First-principles data

PET-OMAD-S (machine-learned potential) run on tetragonal KMg4SbBi2 (space group P4/mmm, no. 123), +0.8% uniaxial strain along [001] (remark: without LO-TO splitting) finished: highest-frequency Γ mode without LO–TO splitting = 257 cm^-1
r2SCAN meta-GGA run on rhombohedral NiSnO3 (nickel stannate) (space group R-3, no. 148), -0.75% uniaxial strain along [11-20] finished: softest optical mode frequency at q = 0 (negative if unstable) = 148.3 cm^-1
DFT (PBEsol) run on tetragonal V5MoNi2 (space group P-4m2, no. 115) finished: polycrystalline longitudinal sound velocity = 6.836 km/s, aggregate shear-wave velocity VS = 3.625 km/s, θD from the mean sound velocity = 518.6 K
DFT (PBEsol) run on tetragonal Mn2Sn (space group P4/nmm, no. 129) (remark: doubtful; without LO-TO splitting) finished: highest-frequency Γ mode without LO–TO splitting = 256 cm^-1
r2SCAN+D3(BJ)-ATM run on monoclinic Sr2GeO4 (strontium orthogermanate) (space group P2_1/m, no. 11) finished: average volume per atom = 15.5 Å3/atom
HSE06 hybrid DFT run on orthorhombic Hf2ZrGa3Al6 (space group Fmmm, no. 69), +1.6% biaxial strain in the (001) plane finished: calculated energy gap = 0.00 eV
DFT (PBEsol) run on trigonal Li2SrS2 (space group P-3m1, no. 164) finished: elastic stiffness constant C13 = 28.52 GPa, elastic stiffness constant C33 = 93.59 GPa, elastic stiffness constant C44 = 36.25 GPa, Poisson's ratio (Voigt–Reuss–Hill average) = 0.217, polycrystalline longitudinal sound velocity = 5.737 km/s, aggregate shear-wave velocity VS = 3.449 km/s
DFT (PBEsol) run on monoclinic Ca3Hf2ZrN6 (space group C2/m, no. 12) finished: formation enthalpy = -1.69 eV atom⁻¹
GAM run on Ta5Ti3C4 (space group Cm) finished: DOS within ~0.4 eV of EF = 0.636 states/eV per atom
PET-OMAD-S (machine-learned potential) run on tetragonal RuCuGa2 (space group P4/mmm, no. 123) finished: average volume per atom = 13.2 Å3/atom
DFT (PBEsol) run on orthorhombic BaSrCu3O5 (space group Amm2, no. 38), -1% biaxial strain in the (001) plane finished: softest optical mode frequency at q = 0 (negative if unstable) = 53.39 cm^-1
r2SCAN meta-GGA run on YGaO2Se (space group P4mm) finished: formation enthalpy = -2.49 eV atom⁻¹
PBEsol+D3(BJ) run on trigonal BeCaSSe (space group P3m1, no. 156) finished: calculated smallest direct gap = 1.589 eV
HSE06 hybrid DFT run on LaAu2ZnCd (space group F222) finished: calculated energy gap = 0.00 eV
r2SCAN meta-GGA run on tetragonal TiNbAu (space group P4/nmm, no. 129), at 4 GPa (remark: without LO-TO splitting) finished: highest-frequency Γ mode without LO–TO splitting = 257 cm^-1
optB88-vdW run on tetragonal Cu2AuZn3 (space group P4/mmm, no. 123) finished: DOS within ~0.2 eV of EF = 0.245 states/eV per atom
DFT (PBEsol) run on TaNb2N5 (space group Cmc21) finished: hole effective mass (harmonic mean over directions) = 0.536 mₑ, G_Hill = 93.75 GPa, Hill-averaged Young's modulus = 249.0 GPa, frequency of the highest optical mode at Γ in the computed cell = 846.3 cm^-1, enthalpy of mixing ΔH_mix from the Cmcm end members Ta3N5 and Nb3N5 = 1.909 meV per atom, Poisson's ratio (Voigt–Reuss–Hill average) = 0.328
r2SCAN meta-GGA run on post-perovskite MgGeO3 (space group Cmcm) finished: longest center-to-vertex distance in the O coordination polyhedron = 2.030 Å
DFT (PBEsol) run on monoclinic Cd4SeO3 (space group Cm, no. 8) finished: formation enthalpy = -0.84 eV atom⁻¹
r2SCAN meta-GGA run on C (space group Fd-3m), +1.12% shear strain between [001] and [110] finished: softest optical mode frequency at q = 0 (negative if unstable) = 1309 cm^-1, ε∞ (isotropic average) = 5.781, direction-averaged n(0) = 2.404 [lab value: unstrained C (diamond, Fd-3m): electronic permittivity = 5.67 (square of refractive index, labelled sodium D line), refractive index = 2.41 (at 600 nm)]
DFT (PBEsol) run on rhombohedral Cs2RbRhF6 (space group R-3, no. 148), +2.25% shear strain between [11-20] and [0001] finished: ⟨dNN⟩ = 2.269 Å, shortest Rb–neighbor distance in the first coordination shell = 2.592 Å, longest center-to-vertex distance in the Rb coordination polyhedron = 2.660 Å
rVV10 run on monoclinic Hf2Zr2S5Te3 (space group Pm, no. 6) finished: average volume per atom = 26.5 Å3/atom
r2SCAN+D3(BJ) run on rhombohedral tungsten disulfide, -1.6% uniaxial strain along [1-100] finished: strain energy = 3.570 meV per atom, longitudinal stress in uniaxial tension (+) or compression (−) = -4.014 GPa
PET-OMat-S (machine-learned potential) run on rhombohedral Al6BSb7 (space group R3m, no. 160) finished: G_Hill = 28.73 GPa, Hill-averaged Young's modulus = 72.75 GPa, elastic stiffness constant C11 = 91.85 GPa, elastic stiffness constant C12 = 32.70 GPa, elastic stiffness constant C13 = 27.71 GPa, elastic stiffness constant C33 = 107.1 GPa
DFT (PBEsol) run on CsMg4P3 (space group P4/mmm) finished: hole effective mass (harmonic mean over directions) = 1.246 mₑ, G_Hill = 21.35 GPa, Hill-averaged Young's modulus = 52.31 GPa, elastic stiffness constant C11 = 89.58 GPa, elastic stiffness constant C12 = 16.00 GPa
HSE06 hybrid DFT run on Ta2Mo (space group P4/nmm) finished: DOS within ~0.2 eV of EF = 0.742 states/eV per atom, G_Hill = 91.82 GPa, Hill-averaged Young's modulus = 242.7 GPa, elastic stiffness constant C11 = 374.6 GPa, elastic stiffness constant C12 = 162.8 GPa, elastic stiffness constant C13 = 159.4 GPa
r2SCAN meta-GGA run on rhombohedral FrKI2 (space group R-3m, no. 166) (remark: without LO-TO splitting) finished: highest-frequency Γ mode without LO–TO splitting = 104 cm^-1
PET-MAD-S 1.6 (machine-learned potential) run on monoclinic Cd2Hg2S3Te (space group Pm, no. 6) finished: average volume per atom = 27.9 Å3/atom
PET-OMAD-S (machine-learned potential) run on orthorhombic In3AlAsP3 (space group Pmm2, no. 25) finished: frequency of the highest optical mode at Γ in the computed cell = 398.2 cm^-1, enthalpy of mixing ΔH_mix from the Pmm2 end members In3AlP4 and In3AlAs4 = 4.205 meV per atom
DFT (PBEsol) run on monoclinic LiSn2I5 (space group C2, no. 5), +2% uniaxial strain along [100], other dimensions held finished: softest optical mode frequency at q = 0 (negative if unstable) = 25.57 cm^-1, ε∞ (isotropic average) = 8.034, direction-averaged n(0) = 2.834
vdW-DF-C09 run on orthorhombic Ba2Ga3Sn (space group Pmm2, no. 25) (remark: doubtful: it includes the strain energy of another functional's geometry) finished: formation enthalpy = -0.64 eV atom⁻¹
HSE06 hybrid DFT run on CaCu2SiS4 (space group I-42m), +1.6% uniaxial strain along [100], other dimensions held finished: softest optical mode frequency at q = 0 (negative if unstable) = 69.64 cm^-1